- non-crystalline In–Ga–Zn oxide with [In]:[Ga]:[Zn] = 1:3:2, O atom (bonded to 1 In and 3 Zn; 2.99 Å from the defect) at an O vacancy (charge 0; the missing O was bonded to 1 In, 1 Ga and 1 Zn; nearest metals Ga at 1.4 Å, Zn at 1.6 Å, In at 2.4 Å, Ga at 3.1 Å and In at 3.4 Å): HSE06 on r²SCAN geometries (remark: such values missed their lab check; a learned potential made the glass) nuclear quadrupole coupling constant C_Q of ¹⁷O -2.07 MHz
- ZrO$_{2}$ in the polar orthorhombic Pca2_1 phase, +2% biaxial strain in the (111) plane of the film: r²SCAN+rVV10 mean BEC of Zr 5.37 e, mean BEC of O -2.69 e
- Si$_{0.75}$Ge$_{0.25}$ (001) 2x1, clean, fully strained to Si, in-plane strain −1.0%, reaction BH3(g) → BH2* + H* (dissociative adsorption; BH2 goes to the Ge atom and H to the Si atom) at the two atoms of one dimer (bare Si and bare Ge), lateral cell area of 2.36 nm²: RPBE//r²SCAN+rVV10 (remark: not checked against measurements; one random arrangement of the alloy; other bonds change too) product energy referenced to the separated reactants -1.21 eV
- amorphous Al$_{2}$O$_{3}$ bearing 7.2 OH groups per square nanometer, F atom (bonded to Al of the surface) of reacted SF4 (split into F2OS (with O from the slab, with no bond to the surface), HF (with H from the slab, with no bond to the surface) and F (on Al)), adsorption density 0.90 nm⁻²: r²SCAN ΔSCF on r²SCAN+rVV10 geometries (remark: its lab check passed, but had no case like this; one small patch, and a learned potential made the glass; the surface is metastable, as it has a lower form; other products may be lower) F 1s binding energy (referenced to the vacuum level of the adsorbate-free surface, calibrated to one measured line) 690.02 eV
- one F atom replacing one O atom in a-InGaZnO$_{4}$ at a reduced density of 4.75 g/cm³, oxygen site, original nearest neighbors: Ga 1.86 Å, Zn 1.96 Å, Zn 2.00 Å, Zn 2.07 Å: DD-PBE0 (remark: a learned potential made the glass; not checked against measurements; one site in one model) E$_{c}$ − ε(1+/1-) 0.14 eV
- Au in Fm-3m: RPBE on rescaled r²SCAN geometries (remark: not checked against measurements) area-normalised bulk conductance in the ballistic limit ([001] direction, 300 K) 0.839 ×10¹⁵ S/m²
- [ZrF$_{3}$(OH)$_{2}$(H$_{2}$O)]⁻(aq) → [ZrF$_{3}$(OH)$_{2}$]⁻(aq) step (octahedral → TBP, both in the singlet state), balanced with H2O(l): LC-ωPBE-D3(BJ)/SMD//B3LYP-D4 with no outer waters (remark: not checked against measurements) standard Gibbs free energy change at 25 °C 7.7 kJ/mol
- Cl-covered AlN(10-10) at a coverage of 4.3 Cl atoms/nm², starting from the clean surface, reaction 1/2 Cl2(g) → Cl(surface), A = 0.93 nm² per surface cell: rev-vdW-DF2//r²SCAN+rVV10 (remark: not checked against measurements; a rebuilt layer, which a real surface needn't reach) average reaction energy from zero to this coverage -1.87 eV, mean reaction energy between 2.2 nm⁻² and this coverage -2.03 eV
- Mg-Ti co-doped wurtzite AlN with 8.33% Mg and 8.33% Ti on the cation sites, (0001) thin film under +2% biaxial strain, one quasirandom Al$_{40}$Mg$_{4}$Ti$_{4}$N$_{48}$ supercell, monodomain state: DFT (PBEsol) (remark: not checked against measurements) elastic constant C$_{11}$ 314 GPa, elastic constant C$_{12}$ 116 GPa, elastic constant C$_{13}$ 113 GPa, elastic constant C$_{33}$ 225 GPa, elastic constant C$_{44}$ 111 GPa
- Langmuir–Hinshelwood reaction between C$_{6}$H$_{6}$* and O* giving cyclo[CCHCHCHCHCH]* and OH* on Rh(111): harmonic transition-state theory on RPBE//rev-vdW-DF2 log10 of the forward rate constant in s⁻¹ at 200 °C, per site at unit coverages -4.3, log10 of the forward rate constant in s⁻¹ at 300 °C, per site at unit coverages -1.2, log10 of the forward rate constant in s⁻¹ at 400 °C, per site at unit coverages 1.0, common logarithm of the rate constant of the back reaction in s⁻¹ per site, at 300 °C and unit coverages 6.5
- Si(110) (rest of the surface covered with H), reaction Si3H8(g) → Si3H7* + H* (dissociative adsorption) at two bonded surface atoms (bare Si and bare Si), lateral cell size 1.25 nm²: rev-vdW-DF2//r²SCAN+rVV10 (remark: r2SCAN+rVV10 missed its lab check on barriers) E(TS) − E(adsorbed reactants) 0.45 eV, ΔE$_{TS}$ (vs. separated reactants) -0.22 eV, E$_{a}$ (reverse) 2.12 eV, overall ΔE‡ (greatest rise from any state to any that follows it) 0.45 eV
- the reaction MoHCp(CO)3* → MoHCp(CO)2* + CO* on Mo(110): RPBE//rev-vdW-DF2 (remark: it probably has a faster way to split) transition-state energy relative to the adsorbed reactant 0.01 eV, energy of the activated complex relative to the reactant in the gas phase -2.88 eV
- amorphous SiO$_{2}$ with 4.1 OH groups per square nanometer, reaction O-H* + Si(nPr)(OMe)3 → O-Si(nPr)(OMe)2* + MeOH (first ligand exchange), lateral cell area of 1.45 nm²: r²SCAN+rVV10 (remark: one patch of a glass that a learned potential made) Bader charge of the reacting H atom at the transition state 0.66 e, Bader charge of the reacting Si atom at the transition state 3.19 e
- m-HfO$_{2}$ (101) slab in vacuum (P21/c, 12 cation layers), clean surface: r²SCAN+rVV10 (remark: this method missed its lab check) expansion (+) or contraction (−) of the 1–2 cation layer spacing relative to bulk (numbering starts at the outermost layer, both faces averaged) -26.8 %, expansion (+) or contraction (−) of the 2–3 cation layer spacing relative to bulk (numbering starts at the outermost layer, both faces averaged) 17.2 %, expansion (+) or contraction (−) of the 3–4 cation layer spacing relative to bulk (numbering starts at the outermost layer, both faces averaged) -3.6 %, expansion (+) or contraction (−) of the 4–5 cation layer spacing relative to bulk (numbering starts at the outermost layer, both faces averaged) 1.8 %, expansion (+) or contraction (−) of the 5–6 cation layer spacing relative to bulk (numbering starts at the outermost layer, both faces averaged) -0.2 %, expansion (+) or contraction (−) of the 6–7 cation layer spacing relative to bulk (numbering starts at the outermost layer, both faces averaged) 0.7 %
- gaseous Rh(CH3N(CH3)NH)(CH2CHCH2)2: ωB97X-D3(BJ) dipole moment μ 2.31 D
- hydrogenated amorphous silicon nitride (SiN:H) with 20% H (modelled as Si44N62H26), one Xe atom, at one cell's lowest site, centred 2.17 Å from the nearest atom of the undisturbed glass, closest contact Xe to H 2.53 Å: r²SCAN+rVV10 (remark: not checked against measurements; the glass is a bond-switching model) solution energy E$_{sol}$ (gas-phase reference, negative = bound) 0.96 eV, vibrational zero-point contribution to the solution energy E$_{sol}$ 0.02 eV